Calculated properties

## TiN(111) with a complete layer of O on the next layer's N sites and H on every third O, carrying the product of O-H* + MoOF₄ → O-MoOF₃* + HF, H2 adsorbed, 0.93 nm² supercell, gas pressure 10 Pa
transition-state theory on rev-vdW-DF2//r2SCAN+rVV10 results
remark: not checked against measurements
log10 of the equilibrium fractional coverage by the intact molecule at 250 °C, ignoring reactions: -6.7

## a-HfO₂ with a surface OH coverage of 6.7 per nm², tris(cyclopentadienyl)lanthanum adsorbed on a full inhibitor layer of butanethiol (bound by BuSH + OH* → C4H9S* + H2O; 3.3 per nm²), less one molecule per cell,, 1.19 nm² supercell, gas pressure 10 Pa
transition-state theory on r2SCAN+rVV10 results
remark: not checked against measurements; one patch of a glass that a learned potential made; with estimated vibrations
log10 of the equilibrium fractional coverage by the intact molecule at 250 °C, ignoring reactions: -1.1